Crystal	System	Functional	Remark	Result
gaseous GeOF2	name: difluorooxogermanium	ωB97M-V//ωB97X-D3(BJ)	not checked against measurements	adiabatic ionization energy 11.38 eV; vertical electron affinity 1.09 eV; adiabatic electron affinity 2.53 eV; anion vertical detachment energy 3.75 eV
freestanding MoS2 monolayer with adsorbed AlCl3	coverage 0.72 per nm², intact	rev-vdW-DF2//r2SCAN+rVV10	not checked against measurements; counts from the monomer, though the vapour can be largely dimers	adsorption energy (negative if bound) -0.71 eV
w-Al0.67Sc0.33N:Y with Y at 8.33% of cation sites	(0001) film at -3% biaxial strain, one quasi-random Al28Sc16Y4N48 cell	r2SCAN+rVV10	not checked against measurements	static permittivity perpendicular to c (at fixed strain) 9.98; static permittivity along c (at fixed strain) 12.37
F dopant at the O site of amorphous In-Zn-O with cation ratio In:Zn = 2:1	charge +1, as a fluoride ion, with F bonded to In at 2.15 Å, In at 2.18 Å, In at 2.36 Å	r2SCAN	a learned potential made the glass	highest harmonic wavenumber of the defect's atoms, with the host held 432 cm-1; Bader charge of that F -0.80 e